Computed values

compound	space group	system	functional	remark	formation energy [eV]
CaRhZn	C2/m	neutral Ca vacancy, 36-atom cell, from the pure elements	GGA-PBEsol	doubtful: it relaxed to a cell whose proportions differ from the given one's by over 8%	1.65
LaYIn₆	P-6m2	neutral Y-on-In antisite (site 2 of 2), 24-atom cell, from the pure elements	LAK	doubtful: it includes the strain energy of another functional's geometry	0.24
Fe₂Co	I4/mmm	neutral Co-on-Fe antisite, 27-atom cell, Co-rich	SevenNet-0 (machine-learned potential)	doubtful: it relaxed to a cell whose proportions differ from the given one's by over 8%	0.03
Ti₂TaW₂N₅	P3m1	neutral Ta-on-W antisite (site 2 of 2), 40-atom cell, from the pure elements	GGA-PBEsol	-	-2.12
ordered InP₀.₈₇₅As₀.₁₂₅	Amm2	neutral As-on-In antisite (site 1 of 6), 32-atom cell, from the pure elements	r2SCAN meta-GGA	-	2.33
Mn₂PtNi₉	Cmmm	neutral C in an interstitial position, 24-atom cell, from the pure elements	GGA-PBEsol	-	0.35
Ag₉Zn₂Al	P4/mmm	neutral Zn-on-Ag antisite (site 2 of 4), 24-atom cell, from the pure elements	r2SCAN meta-GGA	doubtful	0.09
Ti₂Pt	I4/mmm	neutral N in an interstitial position, 27-atom cell, from the pure elements	SOGGA	doubtful: it includes the strain energy of another functional's geometry	-2.32
Hf5C3Sn2	P-1	neutral Sn-on-Hf antisite (site 2 of 3), 30-atom cell, from the pure elements	r²SCAN+D3(BJ)+SOC	doubtful: it includes the strain energy of another functional's geometry	4.63
V₃Mo	Fm-3m	neutral Mo vacancy, 32-atom cell, V-rich	mBEEF	doubtful: it includes the strain energy of another functional's geometry	3.21
Zn₆SSe₅	Pmm2	neutral Se vacancy (site 3 of 3), 24-atom cell, from the pure elements	DFT-LDA	doubtful: it includes the strain energy of another functional's geometry	4.22
In₃AlP₃As	Cm	neutral F in an interstitial position, 32-atom cell, from the pure elements	r2SCAN meta-GGA	-	-2.41
Cd₇HgS₄Se₄	P1	neutral Se vacancy (site 2 of 4), 32-atom cell, from the pure elements	DFT-LDA	-	2.60
In₃Ga₂Al₃N₈	Cmm2	neutral H in an interstitial position, 32-atom cell, from the pure elements	SCAN	doubtful: it includes the strain energy of another functional's geometry	1.79
La₂Au₄Ga₃Sb	P-4m2	neutral La vacancy, 30-atom cell, from the pure elements	BEEF-vdW	doubtful: it includes the strain energy of another functional's geometry	3.51
HfZrPtTe₆	P3m1	neutral Te vacancy (site 3 of 6), 36-atom cell, from the pure elements	HSE06+D3(BJ)	doubtful: it includes the strain energy of another functional's geometry	4.01